First-principles data

Sn3S3Se2Te (P3m1) / rev-vdW-DF2 / average volume per atom: 25 Å³ per atom
Cu1 Mg5 Rh1 (#123) / HSE06 hybrid DFT / heat of formation: -0.2 eV atom⁻¹
Pt3 Zr1 (#221), in the LaPt<sub>3</sub> lattice / r2SCAN meta-GGA / density of electronic states g(E) within roughly 0.2 eV on either side of the Fermi level: 0.262 states/eV per atom / average v<sub>F</sub>: 2.737 10⁵ m/s
Al3 Mo2 Nb4 (#164) / MACE-MPA-0 (machine-learned potential) / heat of formation: -0.1 eV atom⁻¹